Calculated properties

1. Ti3O5 (Cmcm): r2SCAN meta-GGA net magnetic moment μ 0.25 μB/atom
2. TlSe-type In0.5Ga0.5Te: r2SCAN+rVV10 net magnetic moment μ 0.00 μB/atom
3. Ta3GaC2 (P63/mmc): r2SCAN meta-GGA net magnetic moment μ 0.00 μB/atom
4. Mg(BF4)I (P42/ncm): r2SCAN meta-GGA net magnetic moment μ 0.00 μB/atom